compound & case & method & remark & result \\
\hline
amorphous InGaZnO4 (cooled at 270 K/ps) & In atom (with a share of the trapped electrons; neighbours O at 2.14, 2.24, 2.25 and 2.48 Å; nearest metal In at 2.86 Å; 1.78 Å from the defect) at an O vacancy holding one H (charge -1; as H on metal; the missing O was bonded to 2 In and 1 Ga; nearest metals In at 1.8 Å, Ga at 2.1 Å, In at 2.4 Å, In at 3.5 Å and Ga at 3.5 Å) & LAK on r2SCAN geometries & such values missed their lab check, which had only other elements; a learned potential made the glass; it may ionize in a larger cell; metals trap two of the electrons, and in HSE06 such forms are almost never as stable as charge +1 & ¹¹⁵In NQCC (C_Q) 302 MHz; EFG asymmetry parameter η 0.81 \\
In$_{2}$O$_{3}$ with an amorphous structure & In atom (bonded to 5 O; 3.90 Å from the defect) at an O vacancy (charge 0; the missing O was bonded to 3 In; nearest metals In at 1.9 Å, In at 2.4 Å, In at 3.1 Å, In at 3.7 Å and In at 3.8 Å) & r2SCAN & such values missed their lab check, which had only other elements; a learned potential made the glass; the structure isn't a minimum in HSE06; it may ionize in a larger cell; includes a lasting rearrangement of the glass & ¹¹⁵In NQCC (C_Q) -227 MHz; EFG asymmetry parameter η 0.51 \\
amorphous mixed oxide of indium, gallium and zinc in the atomic proportions 2:1:1 & In atom (bonded to 4 O; to 5 O without the defect; 2.49 Å from the defect) at an O vacancy (charge +2; the missing O was bonded to 1 In and 2 Ga; nearest metals Ga at 2.3 Å, In at 2.5 Å, Ga at 2.6 Å, In at 3.1 Å and In at 3.6 Å) & LAK on r2SCAN geometries & such values missed their lab check, which had only other elements; a learned potential made the glass & ¹¹⁵In NQCC (C_Q) -163 MHz \\
amorphous In-Ga-Zn oxide (In:Ga:Zn = 10:1:1) & In atom (bonded to 5 O; 2.95 Å from the defect) at interstitial H (charge -1; as H on metal; nearest metals In at 1.8 Å, In at 2.1 Å, In at 2.9 Å, In at 2.9 Å and In at 3.2 Å) & HSE06 on r2SCAN geometries & such values missed their lab check, which had only other elements; a learned potential made the glass; usually not the lowest form at this charge & ¹¹⁵In NQCC (C_Q) 153 MHz \\